Computed values

SCAN gives the point defect Sb_Te (site 1 of 3) in Cd8SSe2Te5 [Pmm2, #25] (1/10 substitution) (remark: doubtful) a calculated maximum gap around the Fermi energy of 0.234 eV.